Simulation summary

formula  symmetry  case  functional  remark  result
GaAl₃P₄  P-43m  Er_{Ga} center, an ordered alloy, in the growth that favours it most, with chemical potentials relative to the elements of -2.61 eV for Er and 0 eV for Ga  r2SCAN with HSE06 band edges  the guest's 4f shell is frozen; not checked against measurements  ΔEf(q = 0) with the Fermi energy at the VBM 2.10 eV; defect formation energy E^f for a mid-gap Fermi level 2.10 eV
α-quartz germanium oxide  P3₁21  Be_{Ge} center, with the pure elements as reservoirs  HSE06  not converged with the cell's size; not checked against measurements  ΔEf(q = +4) with the Fermi energy at the VBM -1.75 eV; ΔEf(q = +3) with the Fermi energy at the VBM -1.66 eV; ΔEf(q = +2) with the Fermi energy at the VBM -0.90 eV
hexagonal molybdenum(IV) telluride  -  Ba_{Mo} center, in the growth that favours it most, with chemical potentials relative to the elements of -4.14 eV for Ba and -0.77 eV for Mo  r2SCAN+rVV10 with HSE06 band edges  not converged with the cell's size; not checked against measurements  ΔEf(q = +1) with the Fermi energy at the VBM 5.52 eV; ΔEf(q = 0) with the Fermi energy at the VBM 5.63 eV; ΔEf(q = -1) with the Fermi energy at the VBM 5.97 eV; ΔEf(q = -2) with the Fermi energy at the VBM 6.85 eV; defect formation energy E^f for a mid-gap Fermi level 5.38 eV
BiSbTe3  P2/m  interstitial B, an ordered alloy, in the growth that favours it most, with chemical potentials relative to the elements of 0 eV for B  r2SCAN+rVV10 with HSE06 band edges + a hydrogenic model with r2SCAN's band mass  an unsure finite-size correction; a lower state may be missing; not checked against measurements  ΔEf(q = 0) with the Fermi energy at the VBM 2.47 eV
ceria (cerium(IV) oxide)  Fm-3m, #225  Bi incorporated on the Ce sublattice, at the chemical-potential limit giving the lowest formation energy, Δμ(Bi) = -1.56 eV, Δμ(Ce) = -8.97 eV (elemental references)  r2SCAN with HSE06 band edges  not checked against measurements  ΔEf(q = +1) with the Fermi energy at the VBM 0.02 eV; ΔEf(q = 0) with the Fermi energy at the VBM 1.45 eV; ΔEf(q = -1) with the Fermi energy at the VBM 2.72 eV; defect formation energy E^f for a mid-gap Fermi level 0.90 eV
Al2SbAs  P-4m2  Si on As's site, an ordered alloy, in the growth that favours it most, with chemical potentials relative to the elements of 0 eV for Si and -1.22 eV for As  r2SCAN+rVV10 with HSE06 band edges  not checked against measurements  ΔEf(q = 0) with the Fermi energy at the VBM 1.14 eV; ΔEf(q = -1) with the Fermi energy at the VBM 1.25 eV; defect formation energy E^f for a mid-gap Fermi level 0.58 eV
MgZnO₂  Pmc2₁  Pdᵢ center, an ordered alloy, in the growth that favours it most, with chemical potentials relative to the elements of 0 eV for Pd  r2SCAN with HSE06 band edges  a lower state may be missing; not checked against measurements  ΔEf(q = +1) with the Fermi energy at the VBM 2.05 eV; ΔEf(q = 0) with the Fermi energy at the VBM 4.07 eV; defect formation energy E^f for a mid-gap Fermi level 3.98 eV
arsenic(III) selenide (As₂Se₃)  C2/m  Ba_{As} center, on the 4i site with 6 Se neighbours at a mean 2.68 Å, in the growth that favours it most, with chemical potentials relative to the elements of -5.18 eV for Ba and -0.31 eV for As  r2SCAN+rVV10 with HSE06 band edges  not converged with the cell's size; not checked against measurements  ΔEf(q = +1) with the Fermi energy at the VBM 1.82 eV; ΔEf(q = -1) with the Fermi energy at the VBM 2.25 eV; defect formation energy E^f for a mid-gap Fermi level 1.72 eV
MgZn₇Se₈  F-43m  Bi_{Mg} center, an ordered alloy, in the growth that favours it most, with chemical potentials relative to the elements of 0 eV for Bi and -2.23 eV for Mg  r2SCAN with HSE06 band edges + a polaron self-interaction correction  not checked against measurements  ΔEf(q = 0) with the Fermi energy at the VBM 2.04 eV
hexagonal lanthanum(III) oxide  -  Fe_{La} center, with the pure elements as reservoirs  HSE06  a hybrid suits this metal reservoir poorly; not checked against measurements  ΔEf(q = -2) with the Fermi energy at the VBM 12.54 eV; ΔEf(q = -3) with the Fermi energy at the VBM 17.68 eV
InAl₃P₄  P-43m  Pt_{In} center, an ordered alloy, with the pure elements as reservoirs  HSE06  a hybrid suits this metal reservoir poorly; not checked against measurements  ΔEf(q = -2) with the Fermi energy at the VBM 4.83 eV
rutile (titania)  -  Ni_{Ti} center, in the growth that favours it most, with chemical potentials relative to the elements of -1.42 eV for Ni and -7.76 eV for Ti  r2SCAN with HSE06 band edges  not checked against measurements  ΔEf(q = +2) with the Fermi energy at the VBM 1.14 eV; ΔEf(q = +1) with the Fermi energy at the VBM 2.27 eV
rhombohedral LaAlO3  R-3c  interstitial F, in the growth that favours it most, with chemical potentials relative to the elements of -3.3 eV for F  r2SCAN with HSE06 band edges  a lower state may be missing; not checked against measurements  ΔEf(q = +1) with the Fermi energy at the VBM 1.88 eV; ΔEf(q = 0) with the Fermi energy at the VBM 4.79 eV; ΔEf(q = -1) with the Fermi energy at the VBM 6.80 eV; defect formation energy E^f for a mid-gap Fermi level 4.14 eV
o-hafnium dioxide  Pca2₁  Feᵢ center, with the pure elements as reservoirs  HSE06  a lower state may be missing; a hybrid suits this metal reservoir poorly; not checked against measurements  ΔEf(q = 0) with the Fermi energy at the VBM 4.83 eV; ΔEf(q = -1) with the Fermi energy at the VBM 9.75 eV; ΔEf(q = -2) with the Fermi energy at the VBM 15.23 eV
GaAlSb₂  P-4m2  N_{Sb} center, an ordered alloy, in the growth that favours it most, with chemical potentials relative to the elements of -2.87 eV for N and 0 eV for Sb  r2SCAN+rVV10 with HSE06 band edges  the defect may not keep this charge in a larger cell; an unsure finite-size correction; not checked against measurements  ΔEf(q = -3) with the Fermi energy at the VBM 7.89 eV
galena (PbS)  Fm-3m  interstitial P, in the growth that favours it most, with chemical potentials relative to the elements of 0 eV for P  r2SCAN+rVV10 with HSE06 band edges  a lower state may be missing; not checked against measurements  ΔEf(q = +3) with the Fermi energy at the VBM 1.42 eV; ΔEf(q = +1) with the Fermi energy at the VBM 2.75 eV; ΔEf(q = 0) with the Fermi energy at the VBM 2.66 eV; ΔEf(q = -1) with the Fermi energy at the VBM 2.96 eV; defect formation energy E^f for a mid-gap Fermi level 2.56 eV